Computed values

clean (100) surface of TiN, reaction SiMe2(NMe2)2 → SiMe2(NMe2)* + NMe2* (SiMe2(NMe2)2 = bis(dimethylamino)dimethylsilane), 1.16 nm² of surface per supercell by r2SCAN+rVV10 -> Si-N distance at the transition state (a bond that the reaction breaks) 2.28 Å, lower bound on the transition state's imaginary frequency 89 cm-1, zero-point correction to the transition-state energy (relative to the separated reactants) 0.08 eV
H/GaN(0001), with the reaction site excluded from the H coverage, reaction SiH2(g) + NH2* → NH(SiH3)* (insertion in a surface bond) at a surface Ga atom, 75% H coverage of the top-layer atoms, H bonded to a neighbouring Ga, lateral cell area 1.05 nm² by r2SCAN+rVV10 (remark: the surface rearranged as it relaxed) -> Si-N distance at the transition state (a bond that the reaction forms) 1.83 Å, Si-H distance at the transition state (a bond that the reaction forms) 1.58 Å, N-H distance at the transition state (a bond that the reaction breaks) 1.47 Å, lower bound on the transition state's imaginary frequency 1501 cm-1